formula & symmetry & system & method & result \\
\hline
Ta$_2$RhAu intermetallic & P4/nmm & - & DFT (r2SCAN) & ρ 16.51 g/cm^3; ΔE vs. competing phases 71 meV/atom; E$_{coh}$ per atom 6.47 eV atom⁻¹; density of states at the Fermi level 0.82 per eV per atom \\
NiGa2Se4 & P-3m1 & - & DFT (r2SCAN) & enthalpy of formation -0.62 eV atom⁻¹ \\
lanthanum titanium niobium nitride (LaTi$_3$NbN$_5$) & Pmmn & - & DFT (r2SCAN) & compression modulus 239 GPa \\
lanthanum platinum arsenide (LaPtAs) & P6$_3$/mmc & - & DFT (r2SCAN) & enthalpy of formation -1.47 eV atom⁻¹ \\
magnesium tungsten oxide (MgW$_5$O$_{16}$) & Pc & - & r2SCAN+U & maximum on-site magnetic moment 0.79 Bohr magnetons; saturation magnetization 0.00 T; ferromagnetic stabilization energy relative to the lowest competing magnetic order -6 meV per magnetic atom \\
Sb2Te3 & Pmma & - & r2SCAN+rVV10 & magnetic moment per atom 0.00 μB per atom \\
cadmium zinc manganese telluride (CdZnMn$_2$Te$_4$) & P$\bar{4}$2m & - & r2SCAN+rVV10 & compression modulus 44 GPa \\
Ga$_2$Mg$_6$As$_2$Se$_5$ & R$\bar{3}$m & - & r2SCAN+rVV10 & magnetic moment per atom 0.00 μB per atom \\
Be2AlCN & P63/mmc & - & HSE06 with spin-orbit coupling where it matters, at 300 K & hole density-of-states effective mass (HSE06) 0.52 m0 \\
NaCs$_2$AsO$_3$ & P2$_1$3 & - & r2SCAN+rVV10 & magnetic moment per atom 0.00 μB per atom \\
indium gallium iodide (InGaI$_4$) & Pnna & - & r2SCAN+rVV10 & ρ 4.80 g/cm^3; ΔE vs. competing phases -2 meV/atom; E$_{coh}$ per atom 2.47 eV atom⁻¹ \\
Li2MgO2 & P-3m1 & (0001) surface & DFT (r2SCAN) & ionization potential (IP) 3.64 eV \\
CoIr$_2$ intermetallic & Immm & - & DFT (r2SCAN) & maximum on-site magnetic moment 1.78 Bohr magnetons; saturation magnetization 0.48 T; absolute DOS spin polarization at E$_F$ 1 %; ferromagnetic stabilization energy relative to the lowest competing magnetic order 7 meV per magnetic atom \\
ZnBeGe$_2$As$_4$ & I$\bar{4}$ & - & hybrid DFT (HSE06) & theoretical E$_g$ 1.30 eV \\
SnMoO4 & P213 & - & DFT (r2SCAN) & stabilization energy due to electron self-trapping 0.91 eV; electron polaron level below the CBM 1.89 eV; E$_{ST}$ (electron localised on a metal or metalloid) 0.91 eV \\
silver antimonide (Ag$_5$Sb) & Pmmn & - & DFT (r2SCAN) & magnetic moment per atom 0.00 μB per atom \\